Computed values

ZnO (space group P63mc) doped with 2.6×10²¹ cm⁻³ Mo (6.25% of the Zn sublattice), periodic array of neutral dopants, at the undoped r2SCAN lattice, no spin-orbit coupling by TASK on r2SCAN geometries (remark: not checked against measurements; dopant states pin the Fermi level, so the carrier count is an estimate) → dopant-induced shift ΔE of the lowest-lying sublevel of the majority-spin valence-band edge -0.074 eV, share of the majority-spin VBM spectral weight carried by the lowest split level 74 %, ΔE on doping, 2nd-lowest split VBM level (majority spin) 3.462 eV, spectral weight of the next-to-lowest majority-spin level formed by the splitting of the top of the valence band 8 %
zinc-blende SiC (3C, F-43m) containing 7.6×10²⁰ Al atoms/cm³ in place of 1.56% of the C atoms, periodic array of neutral dopants, at the undoped r2SCAN lattice, no spin-orbit coupling by LAK on r2SCAN geometries (remark: not checked against measurements) → dopant-induced shift ΔE of the lowest-lying sublevel of the majority-spin valence-band edge -0.118 eV, share of the majority-spin VBM spectral weight carried by the lowest split level 85 %, ΔE on doping, 2nd-lowest split VBM level (majority spin) 1.214 eV, spectral weight of the next-to-lowest majority-spin level formed by the splitting of the top of the valence band 11 %